Calculated properties

[PBEsol+SOC] Rh2PuSi2 (I4/mmm), +2% biaxial strain in the (100) plane (remark: not the ground state): near-Fermi-level density of states (DOS, window half-width ≈ 0.2 eV) = 1.514 states/eV per atom, maximum site-projected spin moment = 4.575 μB, highest atom-resolved orbital moment m_L in absolute value = 2.593 μB
[r2SCAN+SOC] Fe2VCSn (P4/mmm) (remark: not the ground state): near-Fermi-level density of states (DOS, window half-width ≈ 0.2 eV) = 0.715 states/eV per atom, maximum site-projected spin moment = 2.390 μB, highest atom-resolved orbital moment m_L in absolute value = 0.059 μB
[r2SCAN meta-GGA] FeAuSb4 (P2/m): near-Fermi-level density of states (DOS, window half-width ≈ 0.2 eV) = 0.419 states/eV per atom
[optB88-vdW] PbAu2Sb (P4/mmm), on the lattice of Au2SnSb: near-Fermi-level density of states (DOS, window half-width ≈ 0.2 eV) = 0.447 states/eV per atom, Fermi velocity averaged over the Fermi surface = 10.96 10⁵ m/s
[DFT (PBEsol)] Ba2PtNiO6 (Fm-3m) (remark: doubtful): near-Fermi-level density of states (DOS, window half-width ≈ 0.2 eV) = 0.773 states/eV per atom, maximum site-projected spin moment = 1.657 μB
[DFT-LDA] SnFe3 (P6_3/mmc): near-Fermi-level density of states (DOS, window half-width ≈ 0.2 eV) = 0.829 states/eV per atom, spin polarization near E_F = -31.50 %, maximum site-projected spin moment = 2.082 μB [experiment: ordered moment = 2.27 μB (D0_19, for Fe, 77 K)]
[rev-vdW-DF2] CuBa2O2Cl2 (I4/mmm), on the lattice of Sr2CuO2Cl2: near-Fermi-level density of states (DOS, window half-width ≈ 0.2 eV) = 0.119 states/eV per atom
[r2SCAN meta-GGA] In2Pd4LuMg (R-3m), +1.5% uniaxial strain along [0001]: near-Fermi-level density of states (DOS, window half-width ≈ 0.2 eV) = 0.356 states/eV per atom, strain energy = 1.778 meV per atom, uniaxial tensile stress (negative in compression) = 2.060 GPa